Simulation summary

Bi2GeO5 (Cmc21, orthorhombic) by PBEsol => strong-absorption onset (α = 10 μm⁻¹) 3.745 eV, 589 nm reflectivity 18.89 %, index of refraction at 589 nm 2.538, extinction coefficient k at 589 nm 0.000, index of refraction at 193 nm 2.408, extinction coefficient k at 193 nm 1.504
ordered SrTe2.5Se0.5 (Cmm2, orthorhombic) by B3LYP => strong-absorption onset (α = 10 μm⁻¹) 2.393 eV, 589 nm reflectivity 33.63 %, index of refraction at 589 nm 3.753, extinction coefficient k at 589 nm 0.159, index of refraction at 193 nm 1.772, extinction coefficient k at 193 nm 2.000
Mn3O6W (R-3, rhombohedral) by r2SCAN+rVV10 (remark: not the ground state) => strong-absorption onset (α = 10 μm⁻¹) 1.438 eV, 589 nm reflectivity 22.84 %, index of refraction at 589 nm 2.193, extinction coefficient k at 589 nm 1.083, index of refraction at 193 nm 2.103, extinction coefficient k at 193 nm 0.976
Ba3O4Pd (I4/mmm, tetragonal) by mBJ => strong-absorption onset (α = 10 μm⁻¹) 3.853 eV, 589 nm reflectivity 15.03 %, index of refraction at 589 nm 2.266, extinction coefficient k at 589 nm 0.000, index of refraction at 193 nm 1.865, extinction coefficient k at 193 nm 0.729
AlLiSe4Sn (Imma, orthorhombic) by Hartree-Fock => strong-absorption onset (α = 10 μm⁻¹) 6.650 eV, 589 nm reflectivity 12.48 %, index of refraction at 589 nm 2.093, extinction coefficient k at 589 nm 0.000, index of refraction at 193 nm 2.568, extinction coefficient k at 193 nm 0.006
BiBrILaO2 (Imm2, orthorhombic) by sX-LDA => strong-absorption onset (α = 10 μm⁻¹) 3.783 eV, 589 nm reflectivity 17.77 %, index of refraction at 589 nm 2.457, extinction coefficient k at 589 nm 0.000, index of refraction at 193 nm 1.972, extinction coefficient k at 193 nm 1.771
AsF4K (C2, monoclinic) by B1WC => strong-absorption onset (α = 10 μm⁻¹) 6.434 eV, 589 nm reflectivity 3.964 %, index of refraction at 589 nm 1.497, extinction coefficient k at 589 nm 0.000, index of refraction at 193 nm 1.873, extinction coefficient k at 193 nm 0.143
Hg2Be3Se3Te2 (Cm) by mTASK => strong-absorption onset (α = 10 μm⁻¹) 2.683 eV, 589 nm reflectivity 22.88 %, index of refraction at 589 nm 2.822, extinction coefficient k at 589 nm 0.165, index of refraction at 193 nm 2.722, extinction coefficient k at 193 nm 1.246
alpha-cristobalite O2Si (P41212, tetragonal) by PBEsol => strong-absorption onset (α = 10 μm⁻¹) 7.614 eV, 589 nm reflectivity 4.413 %, index of refraction at 589 nm 1.532, extinction coefficient k at 589 nm 0.000, index of refraction at 193 nm 1.716, extinction coefficient k at 193 nm 0.003; vs lab value: refractive index = 1.52 (keatite, at 589 nm, anisotropic crystal)
AgLa3O6 (P2/m, monoclinic) by r2SCAN => strong-absorption onset (α = 10 μm⁻¹) 2.262 eV, 589 nm reflectivity 22.71 %, index of refraction at 589 nm 2.784, extinction coefficient k at 589 nm 0.299, index of refraction at 193 nm 2.451, extinction coefficient k at 193 nm 1.020
Lu2O7TiZr (Imma, orthorhombic) by HSE06 => strong-absorption onset (α = 10 μm⁻¹) 4.819 eV, 589 nm reflectivity 13.36 %, index of refraction at 589 nm 2.152, extinction coefficient k at 589 nm 0.000, index of refraction at 193 nm 2.339, extinction coefficient k at 193 nm 0.692
CdCsO4TiTl (I-4, tetragonal) by r2SCAN50+SOC => strong-absorption onset (α = 10 μm⁻¹) 6.918 eV, 589 nm reflectivity 8.605 %, index of refraction at 589 nm 1.830, extinction coefficient k at 589 nm 0.000, index of refraction at 193 nm 2.253, extinction coefficient k at 193 nm 0.000
BaIn2O4 (P21/m, monoclinic) by evGW0@PBEsol => strong-absorption onset (α = 10 μm⁻¹) 4.584 eV, 589 nm reflectivity 10.23 %, index of refraction at 589 nm 1.941, extinction coefficient k at 589 nm 0.000, index of refraction at 193 nm 2.259, extinction coefficient k at 193 nm 0.590
InSb2O4Cl (P4/mmm) by PBEsol => strong-absorption onset (α = 10 μm⁻¹) 3.158 eV, 589 nm reflectivity 21.78 %, index of refraction at 589 nm 2.747, extinction coefficient k at 589 nm 0.087, index of refraction at 193 nm 1.831, extinction coefficient k at 193 nm 1.871
B2CSe (I-42d, tetragonal) by r2SCAN => strong-absorption onset (α = 10 μm⁻¹) 4.187 eV, 589 nm reflectivity 25.19 %, index of refraction at 589 nm 3.015, extinction coefficient k at 589 nm 0.005, index of refraction at 193 nm 3.569, extinction coefficient k at 193 nm 2.623
AuO2Rb5Te (P4/mmm, tetragonal) by RS-DDH => strong-absorption onset (α = 10 μm⁻¹) 4.624 eV, 589 nm reflectivity 7.782 %, index of refraction at 589 nm 1.774, extinction coefficient k at 589 nm 0.000, index of refraction at 193 nm 2.149, extinction coefficient k at 193 nm 0.824